Simulation summary

the product complex of the gas-phase ligand exchange TiHCl3 + SiH4 → TiH2Cl2 + SiH3Cl, singlet | ωB97X-D3(BJ) | distance between the Si and Cl atoms that become bonded in the reaction 2.11 Å | Mayer bond order for the silicon–chlorine bond established in the course of the reaction 0.91
TS of the ligand exchange InCl3(g) + SiH(CH3)3(g) → InHCl2(g) + SiCl(CH3)3(g), on the singlet surface | ωB97X-D3(BJ) | r_Si–Cl (forming bond) 2.57 Å | Mayer bond order of the developing silicon–chlorine bond 0.47
TS of the ligand exchange SiCl(CH3)3(g) + GeH4(g) → SiH(CH3)3(g) + GeH3Cl(g), on the singlet surface | ωB97X-D3(BJ) | Si-Cl distance (breaking bond) 2.68 Å | Mayer bond order of the breaking Si–Cl bond 0.38 | Ge-H distance (breaking bond) 1.65 Å | Mayer bond order of the breaking Ge–H bond 0.48 | r_Si–H (forming bond) 1.64 Å | Mayer bond order of the developing silicon–hydrogen bond 0.44
TS of the ligand exchange MoH3Cl2(g) + SiH4(g) → MoH4Cl(g) + SiH3Cl(g), reaction path with 2S+1 = 2 | ωB97X-D3(BJ) | r_Si–Cl (forming bond) 2.21 Å | Mayer bond order of the developing silicon–chlorine bond 0.75